Computed values

Hf₂TiAl (P4/mmm) by PBEsol -> θD from the mean sound velocity 333.2 K
HfAuAl (P6₃/mmc), in the NbAuAl lattice by PBEsol -> mean density of states in a window of roughly ±0.2 eV centred on EF 0.722 states/eV per atom
KGaSnS₄ (I4̄) by MACE-MPA-0 (machine-learned potential) (remark: without LO-TO splitting) -> highest optical phonon frequency at Γ 351 cm⁻¹
Sr2ScO4 (I4/mmm) by r2SCAN (remark: doubtful: the average over energy may be far from the value at the Fermi level itself, and can even change the other way) -> mean density of states in a window of roughly ±0.2 eV centred on EF 1.232 states/eV per atom
MgVO₃ (Cmcm) by AM05 -> largest atomic spin magnetic moment 0.978 μB
Ag₂CdPbS₂Se₂ (Fmm2) by HSE12+SOC (remark: doubtful) -> calculated bandgap 0.5 eV
TiTaCu (P4/nmm), on the lattice of TiWCu by r2SCAN -> ρλ product along [001] 18.48 10⁻¹⁶ Ω m²
TaCu (P4/nmm) by SCAN -> mean density of states in a window of roughly ±0.2 eV centred on EF 0.885 states/eV per atom, average Fermi velocity 3.241 10⁵ m/s
Cu₂SbPS₈ (C2) by LDA (remark: doubtful: it includes the strain energy of another functional's geometry) -> E_f -0.1 eV atom⁻¹
Cs₂ZnCl₂Br₂ (I4/mmm) by PBEsol -> frequency of the lowest Γ-point optical mode (negative values denote imaginary frequencies) -57.87 cm⁻¹, average ε∞ 3.323, polarization-averaged long-wavelength refractive index 1.823, double refraction (ne − no) -0.030
Hf₃S₄Se₂ (P3m1) by GW (G0W0 from HSE06) -> calculated lowest direct band-gap energy E_dir 2.719 eV
InB₄NAs₄ (R3m), +2.4% biaxial strain in (101̄0), no Poisson relaxation by r2SCAN -> mean NN distance 1.996 angstrom, d_min(B–first shell) 1.554 angstrom, longest B bond length in the first coordination shell 2.124 angstrom